First-principles data

crystal	symmetry	system	functional	remark	result
CuScSiO4	I212121	at 3 GPa	rev-vdW-DF2	-	hole eff. mass (directional harmonic avg.) 3.175 m₀
Mg4STe3	P-4m2	-	RPBE	doubtful	hole eff. mass (directional harmonic avg.) 0.505 m₀
PtSe2 (platinum diselenide)	-	atomically thin sheet, uniaxial ΔL/L_0 = +1% along the in-plane direction orthogonal to a shortest lattice vector	LAK	-	hole eff. mass (directional harmonic avg.) 2.522 m₀; energy relative to the unstrained structure 0.940 meV per atom; in-plane uniaxial stress (+ tensile, − compressive) 0.757 N/m
BN	P-6m2	+3% biaxial strain in the (0001) plane	LDA	doubtful	hole eff. mass (directional harmonic avg.) 0.918 m₀
Sn2Ge2SeTe3	Cm	-	PBE	doubtful	hole eff. mass (directional harmonic avg.) 0.210 m₀
PtZrTiS6	-	atomically thin sheet	PBE	-	hole eff. mass (directional harmonic avg.) 0.439 m₀
GeC7	P-43m	(001) biaxial strain, ε = -1%	PBE	-	hole eff. mass (directional harmonic avg.) 0.344 m₀; energy relative to the unstrained structure 4.254 meV per atom; mean in-plane normal stress in the tension-positive convention -7.842 GPa
Ge2Bi2SeTe4	Cm	-	GLLB-SC	-	hole eff. mass (directional harmonic avg.) 0.193 m₀
Ti2N2O	Cmc21	+2.4% shear strain between [100] and [001]	LDA	doubtful	hole eff. mass (directional harmonic avg.) 1.705 m₀
ordered Y3Sc0.5In0.5N4	R-3m	-	r2SCAN	-	hole eff. mass (directional harmonic avg.) 0.701 m₀
Mg4S3Te	Pm	+2.25% uniaxial strain along [010]	r2SCAN	-	hole eff. mass (directional harmonic avg.) 0.752 m₀; energy relative to the unstrained structure 2.006 meV per atom; σ (uniaxial, tension positive) 1.119 GPa
BaPbZr2O6	Pmm2	(100) biaxial strain, ε = +3%	r2SCAN	doubtful	hole eff. mass (directional harmonic avg.) 1.647 m₀